DFT results

indium gallium selenide InGaSe₂ (#23), +2.4% biaxial strain in the (001) plane
functional: PET-OMAD-S (machine-learned potential)
energy relative to the unstrained cell: 5.662 meV/atom
mean in-plane stress, positive in tension: 1.488 GPa

As₂In₄NP (#160), -4.5% uniaxial strain along [0001]
functional: MACE-MPA-0 (machine-learned potential)
energy relative to the unstrained cell: 15.54 meV/atom
uniaxial stress, positive in tension: -4.321 GPa

magnesium zinc oxide MgZn₂O₃ (#8), +2% biaxial strain in the (001) plane, other dimensions held
functional: rigid-ion Morse (force field)
energy relative to the unstrained cell: 9.077 meV/atom
mean in-plane stress, positive in tension: 5.895 GPa

Al3GaSb4 (P-43m), +2% biaxial strain in the (001) plane
functional: PBEsol
energy relative to the unstrained cell: 5.783 meV/atom
mean in-plane stress, positive in tension: 1.530 GPa

rock-salt AgBr (#225), -1% biaxial strain in the (111) plane
functional: PBEsol
energy relative to the unstrained cell: 0.507 meV/atom
mean in-plane stress, positive in tension: -0.357 GPa

Ge₁₃Si (#160), +3% biaxial strain in the (10-10) plane
functional: SevenNet-l3i5 (machine-learned potential)
energy relative to the unstrained cell: 13.38 meV/atom
mean in-plane stress, positive in tension: 2.912 GPa

AsGa₂N (#115), +1.5% shear strain between [001] and [110]
functional: PBE
energy relative to the unstrained cell: 0.779 meV/atom
shear stress: 0.986 GPa

Bi₂O₂Se (#139), -2.4% uniaxial strain along [001]
functional: PBEsol+D3(BJ)
energy relative to the unstrained cell: 3.858 meV/atom
uniaxial stress, positive in tension: -2.866 GPa

S₃Se₅Sn₄ (#8), +4.5% uniaxial strain along [001], other dimensions held
functional: PBE+D3(BJ)
energy relative to the unstrained cell: 3.765 meV/atom
uniaxial stress, positive in tension: 0.982 GPa

CuCl (I41/amd), +1.6% uniaxial strain along [100]
functional: PBE
energy relative to the unstrained cell: 0.263 meV/atom
uniaxial stress, positive in tension: 0.228 GPa

intermetallic IrCo₃ (#36), +1.6% biaxial strain in the (001) plane
functional: PET-OMat-S (machine-learned potential)
energy relative to the unstrained cell: 6.418 meV/atom
mean in-plane stress, positive in tension: 5.355 GPa

Pb3SnSTe3 (P4/mmm), -0.5% biaxial strain in the (001) plane
functional: PBEsol
energy relative to the unstrained cell: 0.707 meV/atom
mean in-plane stress, positive in tension: -0.713 GPa

GeN₂OSi (#9), +1% uniaxial strain along [010]
functional: MACE-MPA-0+D3(BJ) (machine-learned potential)
energy relative to the unstrained cell: 0.628 meV/atom
uniaxial stress, positive in tension: 1.571 GPa

As₄Ba₂Fe₂OTi₂ (#139), +2.4% biaxial strain in the (001) plane
functional: CHGNet 0.3.0 (machine-learned potential)
energy relative to the unstrained cell: 5.567 meV/atom
mean in-plane stress, positive in tension: 1.746 GPa

yttrium scandium indium nitride YSc₄InN₆ (#38), -2.4% biaxial strain in the (001) plane
functional: r2SCAN
energy relative to the unstrained cell: 11.80 meV/atom
mean in-plane stress, positive in tension: -5.510 GPa

tungsten molybdenum carbide W₄MoC₅ (#8), -3% uniaxial strain along [010]
functional: MACE-MPA-0 (machine-learned potential)
energy relative to the unstrained cell: 19.29 meV/atom
uniaxial stress, positive in tension: -20.50 GPa

Ge₃Si₄Sn₃ (#44), +1.2% biaxial strain in the (100) plane
functional: GFN1-xTB (tight binding)
energy relative to the unstrained cell: 2.702 meV/atom
mean in-plane stress, positive in tension: 1.402 GPa

barium titanium oxide Ba₄Ti₃O₁₀ (#64), +1.2% uniaxial strain along [010]
functional: PBEsol
energy relative to the unstrained cell: 1.100 meV/atom
uniaxial stress, positive in tension: 2.394 GPa

intermetallic Sn₂Al (#139), -1.5% uniaxial strain along [110]
functional: PBE
remark: doubtful
energy relative to the unstrained cell: -1.384 meV/atom

intermetallic NiFe (#12), +1.5% biaxial strain in the (100) plane
functional: PET-OMat-S (machine-learned potential)
energy relative to the unstrained cell: 5.023 meV/atom
mean in-plane stress, positive in tension: 4.659 GPa

scandium gallium nitride ScGaN₂ (#166), +0.5% biaxial strain in the (10-10) plane
functional: r2SCAN
energy relative to the unstrained cell: 0.606 meV/atom
mean in-plane stress, positive in tension: 2.034 GPa

wurtzite MgTe (#186), +1.6% biaxial strain in the (11-20) plane
functional: r2SCAN+rVV10
energy relative to the unstrained cell: 3.099 meV/atom
mean in-plane stress, positive in tension: 0.954 GPa

TiTaAl6 (Cmmm), +1.5% biaxial strain in the (001) plane
functional: PET-MAD-S 1.6 (machine-learned potential)
energy relative to the unstrained cell: 6.237 meV/atom
mean in-plane stress, positive in tension: 4.095 GPa

yttrium gallium aluminum nitride YGaAlN₃ (#8), +0.75% uniaxial strain along [001]
functional: PET-MAD-S 1.6+D3(BJ) (machine-learned potential)
energy relative to the unstrained cell: 0.494 meV/atom
uniaxial stress, positive in tension: 1.602 GPa

gallium indium oxide GaInO₃ (#155), +0.75% uniaxial strain along [0001]
functional: MACE-MPA-0+D3(BJ) (machine-learned potential)
energy relative to the unstrained cell: 0.395 meV/atom
uniaxial stress, positive in tension: 1.493 GPa

tantalum niobium molybdenum phosphide Ta₂NbMoP₄ (#156), +1.5% biaxial strain in the (0001) plane
functional: PET-OMAD-S (machine-learned potential)
energy relative to the unstrained cell: 4.851 meV/atom
mean in-plane stress, positive in tension: 3.370 GPa

intermetallic Mg₂PtPd (#225), +0.5% uniaxial strain along [111]
functional: EAM (force field)
energy relative to the unstrained cell: 0.288 meV/atom
uniaxial stress, positive in tension: 1.037 GPa

Zn3Al2Ge3N8 (Pm), -0.8% uniaxial strain along [100]
functional: MACE-MPA-0 (machine-learned potential)
energy relative to the unstrained cell: 0.459 meV/atom
uniaxial stress, positive in tension: -1.487 GPa

Ge₂SiSn (#6), +1.5% biaxial strain in the (100) plane
functional: GFN1-xTB (tight binding)
energy relative to the unstrained cell: 3.985 meV/atom
mean in-plane stress, positive in tension: 1.620 GPa

tin sulfide SnS₂, 2D slab, +4% biaxial strain in its plane
functional: MACE-MPA-0 (machine-learned potential)
energy relative to the unstrained cell: 33.51 meV/atom
mean in-plane stress, positive in tension: 3.027 N/m

tungsten molybdenum silicide WMo₂Si₆ (#21), +1% biaxial strain in the (010) plane
functional: PET-OMat-S (machine-learned potential)
energy relative to the unstrained cell: 3.603 meV/atom
mean in-plane stress, positive in tension: 4.279 GPa

thallium strontium lead iodide Tl₂SrPbI₆ (#12), -3% biaxial strain in the (001) plane
functional: PBEsol
energy relative to the unstrained cell: 6.828 meV/atom
mean in-plane stress, positive in tension: -0.977 GPa